First-principles data

- Si0.75Ge0.25(001)/SiO2 heterostructure with the Si0.75Ge0.25 epitaxially strained to Si, Ge atom (bonded to 4 Si at 2.41 to 2.70 Å; 2.1 Å from the defect's centre; 7.4 Å into the Si0.75Ge0.25 from the interface) at a Ge vacancy (charge -2; 6.3 Å into the Si0.75Ge0.25 from the interface) in a stack: r2SCAN ΔSCF on HSE06 geometries (remark: atoms' shifts narrowly missed their lab check; one small model of the interface; the alloy is an ordered stand-in) Ge 2p core-level shift relative to the same atom in the defect-free structure -1.08 eV
- HfO2/SiO2 dielectric stack on the (001) surface of Si0.75Ge0.25 constrained in plane to the Si lattice constant, Ge atom (bonded to 2 Si at 2.35 Å, 1 P at 2.35 Å and 1 Ge at 2.45 Å; bonded to the added P; 1.8 Å into the Si0.75Ge0.25 from the Si0.75Ge0.25/SiO2 interface at the channel's lower face) at a Si dangling bond (backed by two Ge and one Si) with P in place of the Si (charge 0; 0.5 Å into the Si0.75Ge0.25 from the Si0.75Ge0.25/SiO2 interface at the channel's lower face) in a stack: r2SCAN ΔSCF on HSE06 geometries (remark: atoms' shifts narrowly missed their lab check; one small model of the interface; the alloy is an ordered stand-in) Ge 2p core-level shift relative to the same atom in the defect-free structure 0.27 eV
- HfO2 on Ge(001), Ge atom (bonded to 1 Cl at 2.22 Å and 3 Ge at 2.43 to 2.55 Å; bonded to the added Cl; 0.8 Å into the Ge from the interface) at a Ge dangling bond (backed by three Ge) with added Cl (charge 0; 0.2 Å into the amorphous HfO2 from the interface) in a stack: PBEsol ΔSCF on HSE06 geometries (remark: atoms' shifts narrowly missed their lab check; one small model of the interface; includes a wider rearrangement of the stack) Ge 2p core-level shift relative to the same atom in the defect-free structure 0.51 eV, initial-state Ge 2p binding energy shift relative to the same atom in the defect-free structure 0.46 eV, Ge 2p chemical shift due to final-state effects, relative to the same atom in the defect-free system 0.05 eV
- alpha-germanium, platinum substitutional (Pt_Ge), at the measured lattice, charge 0, atom: Ge with 1 Pt at 2.38 Å and 3 Ge at 2.43 to 2.44 Å, 2.4 Å from the defect: r2SCAN ΔSCF (remark: such values missed their lab check; the ground state's spin is unsure; one k-point can split like atoms by about 0.3 eV) Ge 2p binding energy shift with respect to the pristine bulk -0.63 eV, initial-state Ge 2p binding-energy shift with respect to the pristine crystal -0.58 eV, screening contribution to the Ge 2p binding-energy shift with respect to the pristine crystal -0.05 eV
- cubic yttrium(III) oxide in Ia-3, germanium–oxygen complex (Ge_Y–O_i), charge +1, on the Y site with 6 O at 2.25 to 2.33 Å, atom: Ge with 5 O at 1.82 to 1.99 Å, part of the defect: r2SCAN ΔSCF (remark: such values missed their lab check) ΔEB(Ge 2p) relative to Ge_Y (q = +1) 0.05 eV, initial-state contribution to the Ge 2p core-level shift relative to substitutional Ge on the Y site in charge state +1 0.14 eV, final-state screening term in ΔEB(Ge 2p) relative to Ge_Y(q = +1) -0.09 eV
- Al2O3-covered Ge(001), Ge atom (bonded to 1 F at 1.77 Å, 1 O at 1.89 Å and 2 Ge at 2.45 to 2.54 Å; bonded to the added F; 0.1 Å into the amorphous Al2O3 from the interface) at a Ge dangling bond (backed by three Ge) with added F (charge 0; 0.4 Å into the amorphous Al2O3 from the interface) in a stack: HSE06 ΔSCF (remark: atoms' shifts narrowly missed their lab check; one small model of the interface; the defect has rebonded away from its first site; includes this model's interface dipole) Ge 2p XPS chemical shift from the mean binding energy inside the defect-free germanium 0.68 eV
- pseudomorphic Si0.5Ge0.5 layer on the Si(001) substrate, Ge atom (bonded to 2 Si at 2.41 to 2.49 Å and 1 Ge at 2.47 Å; 2.0 Å from the defect's centre; 6.2 Å into the Si0.5Ge0.5 from the interface) at a Ge vacancy (charge -1; spin moment 1 μB; 4.9 Å into the Si0.5Ge0.5 from the interface) in a stack: PBEsol ΔSCF on HSE06 geometries (remark: atoms' shifts narrowly missed their lab check; one small model of the interface; the mean of any spin-split line) Ge 2p core-level shift relative to the mean binding energy inside defect-free Si0.5Ge0.5 -0.72 eV
- alpha-quartz germanium oxide, yttrium dopant on a germanium site (Y_Ge), charge -1, atom: Ge with 4 O at 1.70 to 1.78 Å, 3.4 Å from the defect: PBEsol ΔSCF on r2SCAN geometries (remark: such values missed their lab check) Ge 2p binding energy shift with respect to the pristine bulk -1.06 eV
- zinc-blende Si0.5Ge0.5, gold dopant on a silicon site (Au_Si), an ordered alloy, charge -1, atom: Ge with 3 Si at 2.35 to 2.42 Å and 1 Au at 2.46 Å, 2.5 Å from the defect: PBEsol ΔSCF on r2SCAN geometries (remark: such values missed their lab check; the ground state's spin is unsure; one k-point can split like atoms by about 0.3 eV; less sure, as charge may have moved towards the hole) Ge 2p binding energy shift with respect to the pristine bulk -0.51 eV
- GeO2-covered Ge(001), Ge atom (bonded to 3 O at 1.75 to 1.76 Å and 1 Ge at 2.47 Å; 1.4 Å from the defect's centre; 1.0 Å into the amorphous GeO2 from the interface) at an O vacancy (charge 0; 0.1 Å into the amorphous GeO2 from the interface) in a stack: PBEsol ΔSCF on HSE06 geometries (remark: atoms' shifts narrowly missed their lab check; one small model of the interface; includes this model's interface dipole) Ge 2p XPS chemical shift from the mean binding energy inside the defect-free germanium 1.15 eV, Ge 2p ΔBE (initial-state part, ref. mean BE inside the Ge without the defect) 0.11 eV, final-state contribution to the Ge 2p core-level shift relative to the mean line inside defect-free Ge 1.04 eV
- α-quartz SiO2 in P3221, Ge on Si's site next to interstitial Li, charge -1, atom: Ge with 3 O at 1.86 to 1.94 Å, part of the defect: HSE06 ΔSCF on r2SCAN geometries (remark: such values missed their lab check) ΔEB(Ge 2p) relative to Ge_Si (q = 0) -3.11 eV
- 4H-carborundum in P6_3mc, germanium–nitrogen complex (Ge_Si–N_C), 4H polytype, charge +1, on the Si site with 4 C at 1.89 to 1.90 Å and the C site with 4 Si at 1.88 to 1.90 Å, atom: Ge with 3 C at 1.93 Å and 1 N at 2.03 Å, part of the defect: PBEsol ΔSCF on r2SCAN geometries (remark: such values missed their lab check) ΔEB(Ge 2p) relative to Ge_Si (q = 0) 0.96 eV